DFT results

formula	space group	functional	result
TcPtO4	P21/c	r²SCAN	mean distance from Pt to its 6 nearest neighbours 2.032 Å
monoclinic Ba6RuPtPd8Au8	P2, no. 3	r²SCAN	mean distance from Pt to its 6 nearest neighbours 2.838 Å; mean distance from Ru to its 6 nearest neighbours 2.829 Å
monoclinic Ti2W2CoPt3Si8	C2/m, no. 12	r²SCAN	mean distance from Pt to its 6 nearest neighbours 2.514 Å; mean distance from Co to its 6 nearest neighbours 2.353 Å
monoclinic SnIrPtO6	Cm, no. 8	r2SCAN+D3(BJ)	mean distance from Pt to its 6 nearest neighbours 2.036 Å; mean distance from Ir to its 6 nearest neighbours 2.026 Å